First-principles data

[rev-vdW-DF2//r²SCAN+rVV10] clean GaN(10-10), reaction Sc (adatom) + Ga (top layer) → Sc (top layer) + Ga (adatom) (an adatom's exchange into the top layer), 1.32 nm² cell (remark: not checked against measurements): E_a = 0.39 eV, energy barrier of the reverse step = 1.95 eV